Calculated properties

| compound | symmetry | case | functional | remark | work function Φ [eV] |
|---|---|---|---|---|---|
| tetragonal SrCaAg | I4mm | (100) facet, 9.5 Å thin film | r2SCAN+rVV10 | - | 3.11 |
| monoclinic CoCu3Sn6 | P2_1/c | (001) facet, 18.2 Å thin film | HSE | - | 4.29 |
| tetragonal Mg2IrSi2 | P4/mbm | (100) facet, 6.2 Å thin film | HSE12s+SOC | - | 3.54 |
| trigonal Hf3ZrBi2As2 | P3m1 | (11-20) facet, 7.8 Å thin film | r²SCAN | - | 4.13 |
| orthorhombic NbCoTe2 | Cmce | two-dimensional (2D) nanosheet, 1 layer thick | HSE06+D3(BJ) | - | 4.70 |
| Pd3In | P63/mmc | (0001) surface, 9.1 Å film | HSE | - | 4.76 |
| monoclinic FeCoSb4 | P2/m | (110) facet, 5.6 Å thin film | DFT-LDA | - | 4.37 |
| rhombohedral Au2SbTe | R-3m | (11-20) facet, 8.1 Å thin film | r2SCAN+SOC | - | 4.85 |
| monoclinic PdSnSe3 | P2_1/m | two-dimensional (2D) nanosheet, 2-layer-thick film | DFT-LDA | - | 5.32 |
| triclinic Ag7Cu2 | P-1 | (100) facet, 9.3 Å thin film | DFT-LDA | - | 4.36 |
| Co3PtPd2 | - | slab model of the (100) surface, ≈11-Å-thick layer with the outermost Pd substituted by Ir, indices in the ordered crystal's lattice basis | HSE | - | 4.86 |
| tetragonal NiAu4Ag | P4/mmm | (101) facet, 11.1 Å thin film | DFT-LDA | - | 5.11 |
| hexagonal HfCu2 | P6/mmm | (10-11) facet, 11.2 Å thin film | HSEsol | - | 4.20 |
| ZnIn8 | - | slab model of the (100) surface, ~10 Å slab cut parallel to {110} of the cubic parent structure, with Mg occupying the outermost In sites | GGA-PBEsol | - | 3.73 |
| hexagonal Hf3RhAu2Al3 | P-62m | (10-10) facet, 17.3 Å thin film | vdW-DF-cx | - | 3.30 |
| Nb2TiVO8 | Imm2 | (100) surface, 10.0 Å film | GGA-PBEsol | doubtful: a label or description may not fit the structure that was computed | 4.73 |
| rhombohedral Nb2W5 | R-3m | (0001) facet, 6.4 Å thin film | GGA-PBEsol | - | 4.29 |
| tetragonal Sn2HgBi2 | P4/mbm | (100) facet, 4.3 Å thin film | GGA-PBEsol | - | 3.98 |
| tetragonal Ca5Ag4Zn | P4/mmm | (101) facet, 10.7 Å thin film | DFT-LDA | - | 3.31 |
| La3Si2C2 | I4/mmm | (100) surface, 7.6 Å film | vdW-DF3-opt1 | - | 3.27 |
| tetragonal ZrTaSi | P4/nmm | (100) facet, 7.6 Å thin film | GGA-PBEsol | - | 4.06 |
| tetragonal Sc3NiZn2 | P4/mmm | (110) facet, 4.6 Å thin film | HISS | - | 3.56 |
| tetragonal YPd5Al2 | I4/mmm | (100) facet, 8.2 Å thin film | HSE | - | 4.19 |
| ScAg8 | I4/mmm | (110) surface, 12.2 Å film | TASK | - | 3.52 |
| AuInSn | F-43m | (110) surface, 4.7 Å film | HSEsol+SOC | - | 4.38 |
| rhombohedral Y3C | R-3m | (11-20) facet, 8.9 Å thin film | GGA-PBEsol | - | 2.97 |
| CoPt2Ni | Pmm2 | (110) surface, 6.5 Å film | r²SCAN | - | 5.16 |
| monoclinic Zr2NiGe2 | C2/m | (010) facet, 7.9 Å thin film | HSE | - | 4.12 |
| Pd8SbTe2 | - | slab model of the (100) surface, ≈7-Å-thick layer with the outermost Te substituted by S, indices in the ordered crystal's lattice basis | GGA-PBEsol | - | 4.86 |
| tetragonal VSiTe | P4/nmm | two-dimensional (2D) nanosheet, 1 layer thick | rMS-RPBEl | - | 4.36 |
| MnPdNiGa | I-4m2 | (100) surface, 3.8 Å film | r2SCAN+SOC | - | 4.27 |
| tetragonal ScMnGe | P4/nmm | (001) facet, 20.2 Å thin film | HSE | doubtful | 2.88 |